First-principles data

crystal	system	method	remark	result
a-SiO2 (4.1 OH/nm²)	tricarbonyl(1,3-cyclohexadiene)ruthenium adsorbed on a full inhibitor layer of acetic acid (bound by AcOH + OH* → C2H3O2* + H2O; 3.4 per nm²), less one molecule per cell,, simulation cell cross-section 1.45 nm²	transition-state theory on HSE06-D3(BJ)//r2SCAN+rVV10	not checked against measurements; one patch of a glass that a learned potential made; the slab has a lower form; with estimated vibrations	Arrhenius activation energy of molecular desorption at 250 °C 0.58 eV; log10 k_des (k_des in s⁻¹) for desorption of the intact molecule at 150 °C 11.1; log10 k_des (k_des in s⁻¹) for desorption of the intact molecule at 250 °C 12.4
AlN(0001) with every outermost Al atom capped, 75% by NH2 and 25% by NH3	dichlorobis(cyclopentadienyl)hafnium adsorbed, simulation cell cross-section 1.00 nm²	transition-state theory on r2SCAN+rVV10	not checked against measurements; the polar slab has an unscreened field	Arrhenius activation energy of molecular desorption at 250 °C 0.64 eV; log10 of the desorption prefactor of the molecularly adsorbed species in s⁻¹ at 250 °C 17.5; log10 k_des (k_des in s⁻¹) for desorption of the intact molecule at 150 °C 9.9; log10 k_des (k_des in s⁻¹) for desorption of the intact molecule at 250 °C 11.3; log10 k_des (k_des in s⁻¹) for desorption of the intact molecule at 350 °C 12.3; log10 k_des (k_des in s⁻¹) for desorption of the intact molecule at 450 °C 13.0
Si(100) (2×1) reconstructed surface with every dimer atom capped by one H	HfCl4 adsorbed on a full inhibitor layer of butylphosphonic acid (bound by BuPO3H2 + H* → PC4H10O3* + H2; 5.1 per nm²), simulation cell cross-section 1.18 nm²	transition-state theory on optB88-vdW//r2SCAN+rVV10	not checked against measurements; with estimated vibrations	Arrhenius activation energy of molecular desorption at 250 °C 0.56 eV; log10 k_des (k_des in s⁻¹) for desorption of the intact molecule at 150 °C 9.7; log10 k_des (k_des in s⁻¹) for desorption of the intact molecule at 250 °C 11.0; log10 k_des (k_des in s⁻¹) for desorption of the intact molecule at 350 °C 11.9
β-Si3N4(0001) surface with OH and NH densities of 6.0 and 6.0 nm⁻², respectively	methoxo(methyl)bis(methylcyclopentadienyl)hafnium adsorbed, simulation cell cross-section 1.50 nm²	transition-state theory on HSE06-D3(BJ)//r2SCAN+rVV10	not checked against measurements; the slab has a lower form	Arrhenius activation energy of molecular desorption at 250 °C 1.08 eV; log10 k_des (k_des in s⁻¹) for desorption of the intact molecule at 150 °C 6.8; log10 k_des (k_des in s⁻¹) for desorption of the intact molecule at 250 °C 9.3; log10 k_des (k_des in s⁻¹) for desorption of the intact molecule at 350 °C 10.9; log10 k_des (k_des in s⁻¹) for desorption of the intact molecule at 450 °C 12.1